DFT results

With r2SCAN, we obtain for Sc3AuAl2 (110) in No. 123 (slab thickness = 12.0 Å) a mean distance to the nearest neighbour of 2.874 Å, a distance between the film's outermost nuclei of 9.964 Å and a shortest distance between two atoms of 2.752 Å. Calculations on PdAu4Ag4 (001) in No. 139 (slab thickness = 6.0 Å) with PBEsol (remark: doubtful: the k-mesh, or the interpolation on it, may be too coarse) yield a density of states within about 0.2 eV of the Fermi level of 0.310 states/eV per atom. Calculations on neutral Cd_i in Cd4Se3Te in No. 156 (cell size N_atoms = 48) with DD-PBE0 yield a calculated widest gap near the Fermi level of 0.464 eV and a calculated gap between filled and empty levels of 0.410 eV. With PBEsol, we obtain for In2Cu2Hf2Se5S in No. 6 an energy of formation of -0.82 eV per atom. Calculations on a slab model of the (010) surface of Sc6SiSe5 (~12 Å thick ({110} of the parent cubic lattice), outermost Sc replaced by Fe) with r2SCAN yield a work function of 4.63 eV. Calculations on TaPd (110) in No. 123 (slab thickness = 9.8 Å) with r2SCAN-L yield a density of states within about 0.2 eV of the Fermi level of 0.980 states/eV per atom. Calculations on a slab model of the (100) surface of K2NaNbSe4 (about 12 Å thick, orientation given in the ordered crystal's axes, with sulfur in place of the outermost selenium) with LDA yield an ionization potential of 5.71 eV. Calculations on neutral V_O (next to 1 Hf and 2 Ti) in Hf2TiGeO8 in No. 47 (cell size N_atoms = 36) with HSE06 (remark: doubtful: the moment doesn't fit the electron count, so bands are partly filled on this k-mesh) yield a calculated widest gap near the Fermi level of 2.585 eV, a calculated gap between filled and empty levels of 0.000 eV, a net spin moment of the cell of 0.500 μB and a largest spin moment on one atom of 0.684 μB. Calculations on BaPb4Te2S3 in Imm2 with r2SCAN yield a hole mass (harmonic mean over directions) of 0.186 m_e. With r2SCAN, we obtain for Ti4Mo3 (110) in No. 12 (slab thickness = 8.0 Å) a mean distance to the nearest neighbour of 2.584 Å, a distance between the film's outermost nuclei of 6.959 Å and a shortest distance between two atoms of 2.469 Å. Calculations on Te substituting for Se (site 1 of 3) in a sheet of Hf2SSe3 (1 in 18) with PBEsol yield an ionization potential of 5.46 eV. With HSE12s, we obtain for FeGaGe (010) in No. 70 (slab thickness = 8.5 Å) (remark: doubtful) a work function of 4.01 eV.